Calculated properties

## the reactant complex of the gas-phase oxidative addition Rh(acac)(CO) + HCl → RhH(acac)Cl(CO), singlet; acac: acetylacetonate
PW6B95-D3(BJ)//ωB97X-D3(BJ) results
remark: not checked against measurements
enthalpy minus the summed enthalpies of the isolated reactants, all at 298 K: -74.9 kJ mol⁻¹

## few-layer MoSe$_2$ (N = 3) with an AbA-BcB-CaC stacking pattern, sites lettered from the bottom, anions in capitals
r2SCAN+rVV10 results
out-of-plane distance between the interfacial atomic planes of layers 1 and 2 from the bottom: 3.248 angstrom
out-of-plane distance between the interfacial atomic planes of layers 2 and 3 from the bottom: 3.248 angstrom

## an O vacancy with added H near the interface of amorphous HfO2 on amorphous InGaZn4O7, 0.6 Å into the amorphous InGaZn4O7 from interface 1
hybrid DFT (HSE06) results
remark: one site in one model; one charge is only metastable; the glass itself may hold the carrier; the passivant doesn't stay bonded at the defect; a nearby site is lower; a lower state of another sort isn't counted; includes a wider rearrangement of the stack; its depth differs with its charge; this method missed its lab check
(+3/+1) charge transition level above the VBM of amorphous InGaZn$_4$O$_7$: 3.24 eV

## gas-phase dissociative electron attachment e⁻ + FeCp(CO) → FeCp⁻ + CO
PBE0-D3(BJ)//ωB97X-D3(BJ) results
remark: not checked against measurements
thermochemical threshold E$_{th}$(0 K): 1.17 eV

## low-density a-InGaZnO$_4$ model with ρ = 5.24 g·cm⁻³, O atom (bonded to 2 In and 1 Ga; 3.11 Å from the defect) at an O vacancy (charge 0; the missing O was bonded to 2 In and 2 Zn; nearest metals In at 1.5 Å, Zn at 2.3 Å, In at 2.3 Å, Zn at 3.3 Å and Ga at 3.4 Å)
DFT (r2SCAN) results
remark: such values missed their lab check; a learned potential made the glass
C_Q (e²qQ/h) of ¹⁷O: 5.16 MHz
EFG tensor asymmetry: 0.20

## silicon (100) surface in the 2×1 reconstruction with one chlorine atom bonded to each dimer atom, C atom (in CH3; bonded to 3 H, and to Si of the surface) of reacted AlMe2Cl (split into CH3AlCl2 (with Cl from the slab, with no bond to the surface) and CH3 (on Si)), coverage 0.85 per nm²
r2SCAN ΔSCF on r2SCAN+rVV10 geometries results
remark: not checked against measurements; other products may be lower
C 1s core-level shift (CLS) referenced to C coordinated by 3 H and Al in the free AlMe2Cl molecule: -0.46 eV
initial-state part of the C 1s shift (relative to C bonded to 3 H and Al in gaseous AlMe2Cl): 1.63 eV
final-state (screening) part of the C 1s shift (relative to C bonded to 3 H and Al in gaseous AlMe2Cl): -2.09 eV

## oxygen-deficient Al-doped rutile TiO$_2$ (2 Ti-site Al and 1 O vacancy in 16 f.u.), lowest arrangement found, (110) film at +2% biaxial strain, space group Cm, the ideal rutile cell's axes a ≤ b
PBEsol on r2SCAN+rVV10 geometries results
remark: not checked against measurements; the rutile cell can't hold a distortion that may lower it; for one orientation of the dopants
mean Born dynamical charge of aluminum in the a direction: 3.96 e
mean Born effective charge Z*$_{bb}$ of Al: 3.96 e
mean Z*$_{cc}$(Al): 3.56 e
mean Born dynamical charge of titanium in the a direction: 5.42 e
mean Born effective charge Z*$_{bb}$ of Ti: 5.42 e
mean Z*$_{cc}$(Ti): 6.76 e

## clean Ge(001)-2×1, strained by +1.5% in its plane, reaction BH3(g) → BH2* + H* (dissociative adsorption) at the two atoms of one dimer (bare Ge and bare Ge), 2.64 nm² cell
HSE06-D3(BJ)//r2SCAN+rVV10 results
remark: not checked against measurements; other bonds change too
reaction energy from separated reactants to product: -1.51 eV

## Mg/V co-substituted wurtzite AlN with cation-site fractions of 25% Mg and 12.5% V, stress-free, one quasi-random Al30Mg12V6N48 cell, single domain
r2SCAN+rVV10 results
remark: not checked against measurements; the gap is narrow, which makes responses unsure
piezoelectric modulus e$_{33}$: 1.72 C/m2
piezoelectric modulus e$_{31}$: -0.54 C/m2
piezoelectric modulus e$_{15}$: -0.21 C/m2
piezoelectric modulus e$_{31}$,f of a laterally clamped film: -1.31 C/m2

## gas-phase dissociative electron attachment e⁻ + C2F5CH=CH2 → CH2CHCF2 + CF3⁻, parent molecule: 3,3,4,4,4-pentafluoro-1-butene
ωB97M-V//ωB97X-D3(BJ) results
remark: not checked against measurements
thermochemical threshold E$_{th}$(0 K): 1.77 eV

## rhombohedral InGaZnO$_4$ (R3m) with Ge substituting for 11.1% of the Ga (1.4×10²¹ dopants per cm³), crystal with Ga and Zn in separate layers, periodic array of neutral dopants, at the undoped r2SCAN lattice, no spin-orbit coupling
TASK on r2SCAN geometries results
remark: the same calculation in HSE06 missed its lab check
band-filling shift of the absorption edge for as many electrons in the rigid bands of the dopant-free host: 1.265 eV
Drude effective mass of the dopant-free host with as many conduction electrons, modelled with rigid bands: 0.476 mₑ
ħω_p (unscreened, undoped host in the RBA, equal electron density): 1.99 eV

## oxygen vacancy (V_O) close to the interface between amorphous Al$_2$O$_3$ and amorphous InGa$_3$Zn$_2$O$_8$, 2.3 Å into the amorphous InGa3Zn2O8 from interface 2, total charge +2, reaction: H in the O vacancy + H on a nearby anion → the vacancy + H2
HISS + transition-state theory with a kT/h prefactor results
remark: one path at one site in one model; the H2 is bound to the site; may include a change elsewhere in the stack; more than one step, with one saddle converged; the reactants have a lower arrangement; not checked against measurements
base-10 logarithm of the zero-point-corrected forward rate in s⁻¹ at 125 °C: -5.4
base-10 logarithm of the zero-point-corrected forward rate in s⁻¹ at 400 °C: 2.3

## dissociation of adsorbed BOH into adsorbed OH and B on Mo(321)
rev-vdW-DF2 results
remark: not checked against measurements
reaction energy with each species adsorbed separately: -0.31 eV

## amorphous ternary oxide containing indium and gallium in a mole ratio of 1 to 2, O atom (bonded to 1 In and 2 Ga at 1.89 to 2.11 Å), defect-free, quenched sample 1
HSE06 on r2SCAN geometries results
remark: such values missed their lab check; a learned potential made the glass
C_Q (e²qQ/h) of ¹⁷O: 4.73 MHz

## first transition state in the aqueous cleavage of the Si-Si bond of SiH2(OH)-SiH2PH2 (a cluster model of phosphorus-doped silicon) by HF, 3 further explicit waters, etchant at 1 mol/L, associative path; at this point: Si-F forms and H transfer
ωB97M-V/SMD//B3LYP-D4 results
Wiberg bond order (WBO) of the silicon–silicon bond to the leaving group: 0.94
charge of the central Si in Knizia's intrinsic atomic orbital scheme: 0.91 e
partial charge on the leaving silicon from intrinsic atomic orbital analysis: 0.34 e
forming-bond Si–F Wiberg index: 0.19

## In-Ga-Zn oxide (amorphous, 1:2:1 metal atomic ratio), In atom (neighbours O at 2.12, 2.15, 2.17 and 2.27 Å; nearest metal Zn at 3.16 Å; 1.84 Å from the defect) with the most spin in its sphere at an O vacancy (charge +1; the missing O was bonded to 1 In and 2 Zn; nearest metals Zn at 1.8 Å, In at 1.8 Å, Zn at 1.9 Å, Ga at 3.5 Å and Ga at 3.7 Å)
LAK on r2SCAN geometries results
remark: not checked against measurements; a learned potential made the glass; the isotropic part lacks core polarization; this form is never the stable one in HSE06
isotropic hyperfine interaction with the indium-115 nucleus: 4219 MHz
¹¹⁵In hyperfine interaction along the principal axis of weakest coupling: 4137 MHz
principal value of A(¹¹⁵In) with the second-largest magnitude: 4142 MHz
principal hyperfine parameter A$_{ii}$ of ¹¹⁵In (largest in magnitude): 4378 MHz